According to r2SCAN, Co on In's site in bixbyite In2O3 [Ia-3] (S6-symmetric In site, charge +1, 1 unpaired electron) has an on-site force constant of Co along the softest direction of 18.4 eV/Å², a middle eigenvalue of the on-site force-constant matrix of Co of 25.5 eV/Å² and a largest eigenvalue of the on-site force-constant matrix of Co of 25.5 eV/Å².